Simulation summary

UWB4 (space group Cmmm), (001)-plane biaxial strain: +3%, cell clamped out of plane; HSE; density of states within about 0.4 eV of the Fermi level 0.274 states/eV per atom; spin polarisation near the Fermi level -8.22 %